CrMn3Co4 (I4/mmm)
functional: r2SCAN meta-GGA
bulk modulus B_0: 160 GPa

K2DyHoO4 (P2/m)
functional: r²SCAN shifted to the HSE06 gap
static refractive index n(0): 1.80
high-frequency dielectric constant: 3.25
n(589 nm): 1.83
Δn (long-wavelength limit): 0.071
Δn at 589 nm: 0.076
V-number: 43

Y4Cu2AgAl (R-3m)
functional: r2SCAN meta-GGA
EFG tensor eigenvalue V_zz for Cu: 0.14 ×10²¹ V/m²
η of the EFG at Cu: 0.00
Cu NQCC (absolute value): 0.770 MHz
maximum copper nuclear quadrupole resonance (NQR) frequency: 0.385 MHz
EFG tensor eigenvalue V_zz for Ag: 0.03 ×10²¹ V/m²
EFG tensor eigenvalue V_zz for Al: -0.54 ×10²¹ V/m²

SrMg6Si2 (P4/mmm)
functional: r2SCAN meta-GGA
formation energy from the elements: -0.19 eV per atom